DFT results

The V_Mo^{×} defect (next to 2 S) in orthorhombic WMo3S4Te4 in Pmm2 (24-atom cell, from the pure elements) was studied in MACE-MPA-0 (machine-learned potential) (remark: doubtful: it includes the strain energy of another functional's geometry), where its energy of formation equals 2.96 eV.
The V_Bi^{×} defect in a sheet of ZnBi2F12 (30-atom cell, from the pure elements) was studied in r2SCAN (remark: doubtful: it includes the strain energy of another functional's geometry), where its energy of formation equals 13.08 eV.
The Zn_Au^{×} defect in hexagonal Ba4Rh2AuZn in P-6m2 (32-atom cell, from the pure elements) was studied in r2SCAN+SOC, where its energy of formation equals 0.19 eV.
Within r2SCAN, the V_Ti^{×} defect (site 1 of 2) in tetragonal Ti2Co2Cu2GaAl in P-4m2 (32-atom cell, from the pure elements) is found to have an energy of formation of 1.54 eV.
Within MACE-MPA-0 (machine-learned potential), the V_Y^{×} defect in trigonal Y3Au2Ag3 in P31m (24-atom cell, from the pure elements) is found to have an energy of formation of 2.47 eV.
Within r2SCAN+D3(BJ)-ATM, a neutral O vacancy (site 1 of 2) in Cd2OS in Cm (32-atom cell, from the pure elements) is found to have an energy of formation of 2.96 eV.
Within r2SCAN, a neutral Ta-on-Al antisite in TaZnAl2 in P4/mmm (32-atom cell, from the pure elements) is found to have an energy of formation of 0.34 eV.
Within r2SCAN+SOC, the V_Ga^{×} defect in tetragonal Sc2Ga2Al in P4/mbm (30-atom cell, from the pure elements) (remark: doubtful: it includes the strain energy of another functional's geometry) is found to have an energy of formation of 1.81 eV.
Within r2SCAN, a neutral Pb vacancy (site 3 of 4) in Pb7Se6Te in R-3m (42-atom cell, from the pure elements) is found to have an energy of formation of 2.41 eV.
Within SevenNet-0 (machine-learned potential), the F_i^{×} defect in hexagonal Ge3Si3N8 in P-6 (28-atom cell, from the pure elements) is found to have an energy of formation of -0.73 eV.
Within MACE-MPA-0+D3(BJ) (machine-learned potential), the V_In^{×} defect in monoclinic BaAgInP2 in C2/m (30-atom cell, from the pure elements) is found to have an energy of formation of 1.55 eV.
Within PET-OMat-S (machine-learned potential), the V_W^{×} defect in rhombohedral WMo7 in R-3m (32-atom cell, Mo-rich) is found to have an energy of formation of 3.01 eV.
A neutral S vacancy in PtS2 in Fd-3m (24-atom cell, S-rich) was studied in r2SCAN, where its energy of formation equals 2.09 eV.
The V_O^{×} defect (next to 2 Mg and 2 Zn) in monoclinic Mg2CdZn2O5 in C2 (30-atom cell, from the pure elements) was studied in BLYP (remark: doubtful: it includes the strain energy of another functional's geometry), where its energy of formation equals 4.77 eV.
Within HSE06, the V_Ca^{×} defect in tetragonal Ca2Pd9Bi in P4/mmm (24-atom cell, from the pure elements) (remark: doubtful: it includes the strain energy of another functional's geometry) is found to have an energy of formation of 4.34 eV.
A neutral Ni-on-Cu antisite (next to 4 Al, 6 Cu and 2 Ni) in NiCu5Al2 in P4/mmm (32-atom cell, from the pure elements) was studied in MS0 (remark: doubtful: it includes the strain energy of another functional's geometry), where its energy of formation equals -0.14 eV.